When CaRa4S5 (space group R-3m, rhombohedral) is calculated with r2SCAN+rVV10 shifted to the HSE06 gap, the absorption threshold for vertical transitions at α = 1 μm⁻¹ is 3.34 eV, the computed onset–gap separation (E_onset − E_gap) is 0.17 eV, the absorption threshold for vertical transitions at α = 10 μm⁻¹ is 3.87 eV, the direct contribution to the absorption coefficient at 589 nm is 0.00 per μm and the maximum theoretical PV efficiency for a 0.5-micrometer-thick absorber (direct absorption only) is 1.9 %.